Simulation summary

* Ti3GeO8 (C222, #21): r²SCAN shear modulus μ 69 GPa, modulus of elasticity 185 GPa